Calculated properties

amorphous InGaZnO4 (a-InGaZnO4), Ga atom (bonded to 5 O; to 4 O without the defect; 3.34 Å from the defect) at an O vacancy holding one H (charge +1; as H on metal; the missing O was bonded to 1 In, 1 Ga and 2 Zn; nearest metals Ga at 1.9 Å, In at 2.3 Å, Zn at 2.6 Å, Zn at 3.1 Å and In at 3.6 Å) by LAK on r2SCAN geometries (remark: such values missed their lab check; a learned potential made the glass; includes a lasting rearrangement of the glass) => quadrupole coupling C_Q of ⁷¹Ga 8.0 MHz